[r²SCAN+rVV10] film of AgBr(100) [Fm-3m] on NaCl(100) [Fm-3m]: work of separation (WoS) = 0.501 J/m^2, minimum distance across the interface d_min = 2.86 Å, dipole-induced potential shift at the interface = 0.877 eV
[DFT (r2SCAN)] HfSi3 on amorphous ZrO2 (remark: a learned potential made the glass): work function Φ of the detached electrode = 4.31 eV, unrelaxed work of separation = 1.76 J/m^2
[r²SCAN+rVV10] Pm-3m ThRh3(110) on P63/mmc Os(0001): work of separation (WoS) = 4.73 J/m^2, minimum distance across the interface d_min = 2.52 Å, contact potential difference (CPD) = -1.21 eV
[r²SCAN+rVV10] film of LuS(100) [Fm-3m] on WC(10-10) [P-6m2]: work of separation (WoS) = 3.01 J/m^2, minimum distance across the interface d_min = 2.25 Å, contact potential difference (CPD) = -3.14 eV
[r²SCAN+rVV10] film of BaCu2Se2(001) [Pnma] on ZnTe(110) [F-43m]: work of separation (WoS) = 0.494 J/m^2, minimum distance across the interface d_min = 2.48 Å, dipole-induced potential shift at the interface = 0.513 eV
[r²SCAN+rVV10] film of PtCoO2(01-12) [R-3m] on LiPb(11-20) [R-3m]: work of separation (WoS) = 2.07 J/m^2, minimum distance across the interface d_min = 1.93 Å, contact potential difference (CPD) = 1.21 eV
[r²SCAN+rVV10 with HSE06 band edges] Cu2ZnGeSe4(001) [I-42m] with a LaTe(100) [Fm-3m] overlayer (remark: this method failed a lab check: a barrier's change between two metals on one substrate): Ec − EF at the interface = 0.314 eV, EF − Ev at the interface = 0.481 eV
[r²SCAN+rVV10] film of CaO(100) [Fm-3m] on Mg3BN3(10-12) [P6_3/mmc]: work of separation (WoS) = 1.10 J/m^2, minimum distance across the interface d_min = 1.93 Å, dipole-induced potential shift at the interface = -0.378 eV
[r²SCAN+rVV10 with HSE06 band edges] CoSb3(110) [Im-3]/InGaSb2(100) [P-4m2] [zincblende (110)] junction: valence band offset of CoSb3 with respect to InGaSb2 = 0.00732 eV, conduction band offset of CoSb3 with respect to InGaSb2 = 0.689 eV
[r²SCAN+rVV10] Ti2CCl2 contact to InSe monolayer: unrelaxed work of separation W_sep = 0.207 J/m^2, interlayer distance = 3.44 Å, contact work function = 4.86 eV, E_vac(with sheet) − E_vac(without sheet) = 0.0608 eV
[r²SCAN+rVV10 with HSE06 band edges] RuTe2(110) [Pa-3]/GaP(110) [F-43m] junction: valence band offset of RuTe2 with respect to GaP = -0.383 eV, conduction band offset of RuTe2 with respect to GaP = -1.89 eV
[r²SCAN+rVV10] Pa-3 PtP2(100) on Pnma CaSnO3(010): work of separation (WoS) = 2.11 J/m^2, minimum distance across the interface d_min = 1.62 Å, dipole-induced potential shift at the interface = 1.04 eV
[r²SCAN+rVV10] film of PdGa(100) [P2_13] on AuSn4(001) [Ccce]: work of separation (WoS) = 1.43 J/m^2, minimum distance across the interface d_min = 2.60 Å, contact potential difference (CPD) = 0.0784 eV
[r²SCAN+rVV10 with HSE06 band edges] La2O3(0001) [P-3m1]/AgCd2GaS4(010) [Pmn2_1] junction: valence band offset of La2O3 with respect to AgCd2GaS4 = -0.896 eV, conduction band offset of La2O3 with respect to AgCd2GaS4 = 2.15 eV
[r²SCAN+rVV10] Pca21 CoAsS(100) on P63/mmc MoSe2(0001), fit 2: work of separation (WoS) = 0.383 J/m^2, minimum distance across the interface d_min = 3.33 Å, dipole-induced potential shift at the interface = 0.0305 eV
[HSE06 + spin-orbit coupling] In0.0625Ga0.9375As/AlAs0.75Sb0.25, (001) orientation, at the in-plane lattice constant of GaAs: conduction band offset of AlAs0.75Sb0.25 with respect to In0.0625Ga0.9375As = 0.104 eV, valence band offset of In0.0625Ga0.9375As with respect to AlAs0.75Sb0.25 = 0.110 eV, calculated energy gap of In0.0625Ga0.9375As = 1.19 eV, calculated energy gap of AlAs0.75Sb0.25 = 1.41 eV
[DFT (r2SCAN)] Zr3GeN in Cmcm: average volume per atom = 17 Å3/atom
[r²SCAN+rVV10] film of TiN(100) [Fm-3m] on MoSe2(0001) [P6_3/mmc], lattice match 2: minimum distance across the interface d_min = 2.89 Å, dipole-induced potential shift at the interface = -1.52 eV
[r²SCAN+rVV10 with HSE06 band edges] CaCN2(01-12) [R-3m] with a TiTe2(0001) [P-3m1] overlayer (remark: this method failed a lab check: a barrier's change between two metals on one substrate): Ec − EF at the interface = 4.03 eV, EF − Ev at the interface = 0.825 eV
[r²SCAN+rVV10] film of AlTi4N3(0001) [P6_3/mmc] on TlErS2(0001) [R-3m]: minimum distance across the interface d_min = 2.76 Å, dipole-induced potential shift at the interface = 1.56 eV
[r²SCAN+rVV10] film of CoSi(100) [P2_13] on Ag(100) [Fm-3m]: work of separation (WoS) = 2.19 J/m^2, minimum distance across the interface d_min = 2.45 Å, contact potential difference (CPD) = 0.279 eV
[r²SCAN+rVV10] film of LiZnP(110) [F-43m] on InP(110) [F-43m]: work of separation (WoS) = 1.53 J/m^2, minimum distance across the interface d_min = 2.40 Å, dipole-induced potential shift at the interface = -0.601 eV
[r²SCAN+rVV10 with HSE06 band edges] P4/nmm PbClF(001) on P4mm BaTiO3(100): valence band offset of PbClF with respect to BaTiO3 = -1.31 eV, conduction band offset of PbClF with respect to BaTiO3 = -0.311 eV
[r²SCAN+rVV10] film of FeAl6(001) [Cmcm] on Y3TaO7(110) [C222_1]: minimum distance across the interface d_min = 1.79 Å, dipole-induced potential shift at the interface = 1.87 eV